Simulation summary

the gas-phase dissociative ionization e⁻ + Mo(NMe2)2 → Mo(NMe2)⁺ + NMe2 + 2 e⁻ by ωB97M-V//ωB97X-D3(BJ) (remark: not checked against measurements) → thermochemical threshold energy at 0 K 9.25 eV
dissociative electron attachment to gas-phase C2HF forming CH⁻ and CF, parent molecule: fluoroacetylene by r²SCAN-D4//ωB97X-D3(BJ) (remark: not checked against measurements) → thermochemical threshold energy at 0 K 6.05 eV
gas-phase dissociative ionization e⁻ + Hf(CH2tBu)Cl3 → Hf(CH2tBu)Cl2⁺ (rearranged) + Cl + 2 e⁻ by ωB97M-V//ωB97X-D3(BJ) (remark: not checked against measurements) → thermochemical threshold energy at 0 K 11.54 eV
gas-phase dissociative ionization e⁻ + Rh(allyl)(CO) → Rh(CO)⁺ + allyl + 2 e⁻ by PBE0-D3(BJ)//ωB97X-D3(BJ) (remark: not checked against measurements) → thermochemical threshold energy at 0 K 10.60 eV